Calculated properties

- yttrium iron silicide Y$_{3}$Fe$_{6}$Si$_{2}$ in Im$\bar{3}$m: PBE formation enthalpy -0.33 eV per atom
- Sc3Al2GaN6 in Pmm2: PBEsol formation enthalpy -1.45 eV per atom